MACE-MPA-0+D3(BJ) (machine-learned potential) predicts that tetragonal ordered In₀.₇₅Ga₀.₂₅P (P4̄m2) has a frequency of the lowest Γ-point optical mode (negative values denote imaginary frequencies) of 61.91 1/cm.
rigid-ion Morse (force field) gives orthorhombic ordered Sn₀.₂₅Si₀.₇₅O₂ (Pmmm) ((001) plane strained biaxially by +2%) an energy relative to the unstrained structure of 14.99 meV atom⁻¹ and an average in-plane normal stress (+ tensile, − compressive) of 12.53 GPa.
DFT (PBE) predicts that tetragonal SnTiBa₂O₆ (P4/mmm) has a cell volume per atom of 14 Å3/atom.
DFT (PBE) gives LuYO3 (P3m1) (-1% biaxial strain in the (0001) plane) an energy relative to the unstrained structure of 2.457 meV atom⁻¹ and an average in-plane normal stress (+ tensile, − compressive) of -2.943 GPa.